DFT results

| compound | space group | method | magnetic moment [μB per atom] |
|---|---|---|---|
| CuCo2(PO4)2 | P-1 | r2SCAN+U | 0.00 |
| MnFe2Sn3 | Cmmm, orthorhombic | r2SCAN | 1.26 |
| FeVSe4 | Cm, monoclinic | r2SCAN+rVV10 | 0.14 |
| Ba3Fe3N5 | P-1, triclinic | r2SCAN | 0.00 |
| Ca5VO6 | C2/m, monoclinic | r2SCAN+U | 0.00 |
| Ba3Ca7Ga4 | C2/m, monoclinic | r2SCAN | 0.00 |
| Pb2YUS6 | R3, rhombohedral | r2SCAN+rVV10 | 0.00 |
| Ba4MnRuO8 | Cmmm, orthorhombic | r2SCAN+U | 0.00 |
| Tl2PaZr2Se6 | C2/m, monoclinic | r2SCAN+rVV10 | 0.27 |
| La5ZnSi3 | P-62m, hexagonal | r2SCAN | 0.21 |
| Sc2Zn3In | Fmmm, orthorhombic | r2SCAN | 0.12 |
| Tl3GdI6 | C2 | r2SCAN+rVV10 | 0.70 |
| TiNbVZn | P4mm, tetragonal | r2SCAN | 0.00 |
| CoBi2 | C2/m, monoclinic | r2SCAN+rVV10 | 0.00 |
| KOsCl2F6 | Pmmn, orthorhombic | r2SCAN+rVV10 | 0.00 |
| Ba2PuTiO6 | Fm-3m, cubic | r2SCAN+U | 0.40 |
| FeGeO | Amm2 | r2SCAN | 0.00 |
| MnIn12 | Im-3, cubic | r2SCAN | 0.00 |
| Ca2Ni16In | R3m, rhombohedral | r2SCAN | 0.43 |
| SrEuTcH6 | F-43m | r2SCAN | 0.67 |
| Rb2Np3ZrO12 | R-3m, rhombohedral | r2SCAN+U | 0.00 |
| Sr3AgO4 | P4/mmm | r2SCAN | 0.00 |
| Ag3Cl4F | Cc | r2SCAN+rVV10 | 0.00 |
| KNaMnBr4 | P21/m, monoclinic | r2SCAN+U+rVV10 | 0.00 |